Computed values

WMoO6 (R3m), +2% uniaxial strain along [0001] by HSE -> volume 14.1 Å³ per atom
V1 W1 (Pm-3m) by GGA-PBEsol -> volume 14.2 Å³ per atom